{"formula": "NbVO5", "sg": "P4/nmm, No. 129", "case": "at 3 GPa", "xc": "HSE06", "computed band gap [eV]": 3.16}
{"formula": "CdGeBr6", "sg": "R-3, No. 148", "case": "on the lattice of CdSiBr6", "xc": "DD-r2SCANH", "computed band gap [eV]": 2.00}
{"formula": "VNO", "sg": "I4_1md, No. 109", "case": "on the lattice of NbNO", "xc": "r²SCAN", "computed band gap [eV]": 0.74}
{"formula": "CsKCd2SPo2", "sg": "Cm", "case": "+2.4% biaxial strain in the (001) plane", "xc": "HLE17", "computed band gap [eV]": 1.69}
{"formula": "CaPdF6", "sg": "Fm-3m, No. 225", "case": "+3% biaxial strain in the (111) plane, other dimensions held", "xc": "LDA", "computed band gap [eV]": 1.90}
{"formula": "MnNi7", "sg": "Fm-3m, No. 225", "case": "-1.5% biaxial strain in the (001) plane", "xc": "TM", "computed band gap [eV]": 0.00}
{"formula": "LaH2I", "sg": "P-3m1", "case": "+1.8% shear strain between [11-20] and [0001]", "xc": "r2SCAN+rVV10+SOC", "computed band gap [eV]": 2.45}
{"formula": "La2CoRhSi6", "sg": "Amm2, No. 38", "xc": "HISS", "computed band gap [eV]": 0.00}